BaPbRu2O6 in Imm2; revPBE; density of states within about 0.2 eV of the Fermi energy: 0.394 states/eV per atom; DOS spin polarization near EF: -41.07 %; maximum site-projected spin moment: 1.038 Bohr magnetons
Na₆S₅O in P3, no. 143, +1% [11̄00] uniaxial strain; MACE-MPA-0 (machine-learned potential); mean atomic volume: 22.7 Å3/atom